First-principles data

- perovskite BaTiO3 with 3 Ti replaced by Sn in a supercell of 8 formula units, single quasi-random supercell, zero stress: DFT (PBEsol) (remark: not checked against measurements) energy relative to 0.625 perovskite BaTiO3 + 0.375 perovskite BaSnO3 -2.0 meV per formula unit